Computed values

When an In atom (bonded to 6 O; 3.60 Å from the defect) at interstitial H (charge +1; as a hydroxyl; nearest metals In at 2.5 Å, In at 2.7 Å, In at 2.7 Å, Zn at 2.7 Å and Ga at 2.7 Å) in InGaZnO4 quenched into the amorphous state at 3 K ps⁻¹ is calculated with r2SCAN (remark: not checked against measurements; a learned potential made the glass; without the cell's charged background, about 0.2 eV higher per unit of positive charge; with the core hole its sign may differ), the initial-state In 1s binding-energy shift (relative to its element's mean in the defect-free film) is -0.01 eV and the initial-state In 1s binding-energy shift (relative to the same atom without the defect) is 0.10 eV.